Simulation summary

Calculations on BaBi₂O₆ (barium bismuth oxide) in P3̄1m with DFT (r2SCAN) yield a high-frequency dielectric constant of 3.98.